* SrCrF6 (space group P312): HISS reciprocal of the direction-averaged inverse hole effective mass 5.099 m₀, maximum atom-resolved spin moment 1.730 μ_B
* Li2HgSe2 (space group I4/mmm): PBEsol reciprocal of the direction-averaged inverse hole effective mass 0.575 m₀
* Cs3 Li3 Sb2 (space group R-3m, #166): WC (remark: doubtful) reciprocal of the direction-averaged inverse hole effective mass 1.272 m₀
* Mo1 O6 W1 (space group P-1, #2): BEEF-vdW reciprocal of the direction-averaged inverse hole effective mass 2.497 m₀, WO3–MoO3 mixing energy (P21/c endmembers as reference) 8.587 meV/atom